DFT results

We ran ωB97X-D3(BJ) on the transition state of the gas-phase ligand exchange Ir(Me-amd)(CO)2 + Si2H6 → IrH(CO)2 + CH3NC(CH3)N(CH3)SiH2SiH3 (singlet path, step 1 of 2; Me-amd: N,N'-dimethylacetamidinate) and found that its d(Ir–N) for the bond broken by the reaction is 2.09 Å, its Mayer bond order (MBO) of the Ir–N bond cleaved during the reaction is 0.91, its d(Si–H) for the bond broken by the reaction is 1.60 Å, its Mayer bond order (MBO) of the Si–H bond cleaved during the reaction is 0.71, its iridium–hydrogen distance for the bond that the reaction forms is 1.79 Å and its Ir-H Mayer bond order (bond formed by the reaction) is 0.27.